{"compound": "monoclinic Cu5NiCo", "space_group": "C2/c, No. 15", "method": "r2SCAN meta-GGA", "remark": "doubtful", "excess enthalpy over a mechanical mixture of Immm Co2Cu5 and Immm Ni2Cu5 [meV atom⁻¹]": -6.025}